First-principles data

Crystal & Space group & Case & Theory & Remark & Result \\
\hline
α-SnSe & Pnma & temperature: 600, bands: hse06, carriers: electrons, doping: 19 & AMSET without the carriers' screening of phonons (r2SCAN's bands fitted to HSE06's, with spin-orbit coupling) & - & thermoelectric power from AMSET for 10¹⁹ electrons/cm³ at 600 K -209 μV K⁻¹; peak n-type thermoelectric power factor S²σ at 600 K from AMSET 13.5 μW/(cm K²); (S²σ)_max along the best-performing axis (n-type, T = 600 K, AMSET) 17.0 μW/(cm K²); thermoelectric power factor (PF) anisotropy ratio, best/worst axis, with electron doping optimised for the best axis (AMSET, T = 600 K) 1.8; peak n-type ZT at 600 K with an assumed lattice thermal conductivity 0.53 \\
NaHoF4 & P4/nbm & - & r2SCAN0 & 4f moments left out & total magnetic moment per atom 0.00 μ_B/atom \\
Cs2MnAl(CN)6 & Fm-3m & - & DD-r2SCANH with spin-orbit coupling & - & smallest vertical gap relative to the band gap E_g, both from DD-r2SCANH 0.26 eV \\
Ta8WRe3Au12 & P4mm & - & r²SCAN & - & modulus of rigidity 64 GPa; Young's modulus of elasticity 172 GPa \\
Pb7Bi4Te11Se2 & P-1 & temperature: 600, bands: hse06, carriers: electrons, doping: 19 & AMSET without the carriers' screening of phonons (r2SCAN's bands fitted to HSE06's, with spin-orbit coupling) & - & POP share of the total electron scattering rate at 600 K (pure crystal) 90 %; Fröhlich scattering rate for electrons in the pristine material at 600 K 92.4 per ps; thermoelectric power from AMSET for 10¹⁹ electrons/cm³ at 600 K -304 μV K⁻¹ \\
(001)-oriented Na3YBr6 surface & P2_1/c & - & r²SCAN & - & E_surf 0.19 J/m2 \\
YBeSi2 & Cmcm & (110) surface & r2SCAN+rVV10 & - & E_vac − E_F 3.22 eV \\
ZrBeP & P63/mmc & - & r²SCAN & - & total magnetic moment per atom 0.00 μ_B/atom \\
PtAuInBi & Pmm2 & - & r2SCAN, intrinsic part, bands filled at 300 K & - & σ_SH (r2SCAN, spin ∥ spin current) 414 ħ/e S/cm; spin Hall conductivity (r2SCAN) 9 ħ/e S/cm \\
Hg3MoO6 & Ia-3 & - & r2SCAN+U & - & density 8.42 g cm⁻³; energy above the convex hull of competing phases 140 meV atom⁻¹ \\
MnV4S8 & F-43m & - & r2SCANh & - & r2SCANh band gap 1.10 eV; offset of the lowest direct bandgap above the fundamental bandgap with the r2SCANh hybrid functional 0.02 eV \\
Mg30CoTiO32 & P4/mmm & - & r2SCAN+U & - & heat of formation -2.98 eV/atom \\
MoO3 & P63/m & (21-30) surface & r²SCAN & - & E_surf 0.34 J/m2 \\
PrRh2SbN & Cmcm & - & r²SCAN & - & heat of formation -0.77 eV/atom \\
Au4Cd3Zn & P-3m1 & - & r2SCAN, from the Fermi surface & - & mean plasma frequency 7.17 eV \\
Tl6Ti2O6S & P2_1/m & - & G0W0 with spin-orbit coupling & - & calculated bandgap 2.10 eV \\
Ti4NbN5 & C2/m & - & r²SCAN & - & heat of formation -1.78 eV/atom \\
ZrMo2O8 & C2/m & - & an optimally tuned hybrid with spin-orbit coupling & - & calculated bandgap 5.19 eV \\
Zr3AlC & Cmcm & - & r²SCAN & - & bulk modulus K 134 GPa \\
CuAgAsP3 & P2_1/c & temperature: 600, bands: hse06, carriers: electrons, doping: 19 & perturbation theory (r2SCAN) & - & ε_∞ used in AMSET 15.7 \\
OF2 & Aea2 & - & HSE06+D3 & - & mean atomic volume 17.8 Å^3/atom \\
TaFeRuIn & F-43m & - & r2SCAN+rVV10 & - & density 12.25 g cm⁻³; energy above the convex hull of competing phases 126 meV atom⁻¹; E_coh 5.78 eV/atom; DOS at E_F 0.68 per eV per atom \\
Nb3VO5 & P-1 & - & r2SCAN+U & - & density 6.26 g cm⁻³; energy above the convex hull of competing phases 6 meV atom⁻¹ \\
SiBAs & Imm2 & - & r²SCAN & - & density 4.03 g cm⁻³; energy above the convex hull of competing phases 153 meV atom⁻¹; E_coh 4.57 eV/atom \\
(001)-oriented SiB6As surface & P-1 & - & r2SCAN+rVV10 & - & ionization potential 5.75 eV \\
Mn2Fe3Ni3 & R3m & - & r²SCAN & - & mean atomic volume 12.0 Å^3/atom \\
NdWN3 & Pna2_1 & - & r2SCANh & 4f levels left out & calculated bandgap 1.88 eV \\
Tl2Ca2Pb2Mg3Ge4S16 & I-42d & temperature: 300 & r²SCAN & - & r2SCAN Boltzmann-transport lattice thermal conductivity κ_l along the best-conducting direction at 300 K 0.45 W m⁻¹ K⁻¹; mean κ_lat at 300 K with no phonon–isotope scattering (r2SCAN phonon BTE) 0.42 W m⁻¹ K⁻¹; proportion of heat-carrying phonon scattering due to four-phonon interactions in an r2SCAN BTE calculation at 300 K 16.7 %; cutoff MFP giving half of the total lattice thermal conductivity at 300 K by the BTE with the r2SCAN meta-GGA 11.2 nm; κ_lat along the a axis at 300 K from the phonon Boltzmann equation in r2SCAN 0.41 W m⁻¹ K⁻¹; component of the lattice thermal conductivity tensor along b at 300 K (DFT-r2SCAN, BTE) 0.41 W m⁻¹ K⁻¹ \\
K2Ag2Au & Immm & - & r2SCAN+rVV10 & - & principal plasma energy ratio ħω_p,mid/ħω_p,max 0.90; solar absorptance of a flat surface 47 %; luminous transmittance in daylight (10 nm film) 53 %; quasi-static Q_LSPR (−ε_1/ε_2) at 633 nm 0.83; spectral reflectance at 633 nm 49 %; variation of reflectance R with polarisation at 633 nm 66 points \\
HgCdS2 & P-4m2 & temperature: 300 & r2SCAN+rVV10 & - & κ_L along c at 300 K (r2SCAN-BTE) 0.63 W m⁻¹ K⁻¹ \\
K2Ba3Ta2W2O15 & P-3m1 & temperature: 300 & r²SCAN & - & r2SCAN Boltzmann-transport lattice thermal conductivity κ_l along the best-conducting direction at 300 K 3.05 W m⁻¹ K⁻¹; mean κ_lat at 300 K with no phonon–isotope scattering (r2SCAN phonon BTE) 2.37 W m⁻¹ K⁻¹; proportion of heat-carrying phonon scattering due to four-phonon interactions in an r2SCAN BTE calculation at 300 K 10.8 %; cutoff MFP giving half of the total lattice thermal conductivity at 300 K by the BTE with the r2SCAN meta-GGA 8.0 nm; κ_lat along the a axis at 300 K from the phonon Boltzmann equation in r2SCAN 3.05 W m⁻¹ K⁻¹; component of the lattice thermal conductivity tensor along b at 300 K (DFT-r2SCAN, BTE) 3.05 W m⁻¹ K⁻¹ \\
Li2ScAlS4 & C2 & - & DD-r2SCANH & - & smallest vertical gap relative to the band gap E_g, both from DD-r2SCANH 0.00 eV \\